Computed values

Formula	System	Functional	Remark	Result
a 6-atom In cluster on Ru(0001), with a full layer of H in fcc hollows	lowest heaped or upright form	r2SCAN+rVV10	-	shortest In-In distance in the cluster 3.07 Å; shortest distance to a surface H atom 2.09 Å; Σq_Bader over the cluster atoms 1.99 e; net Hirshfeld spin moment of the cluster 0.0 μ_B; metal–support adhesion energy of the whole cluster, with the free cluster held in its adsorbed shape (positive if bound) 7.76 eV
In_5 cluster on the clean ZrN(100) surface	lowest heaped or upright form	r2SCAN+rVV10	the program warned about an electronic state	shortest In-In distance in the cluster 2.97 Å; shortest distance to a surface N atom 2.44 Å; Σq_Bader over the cluster atoms -0.89 e; net Hirshfeld spin moment of the cluster 0.0 μ_B; metal–support adhesion energy of the whole cluster, with the free cluster held in its adsorbed shape (positive if bound) 7.13 eV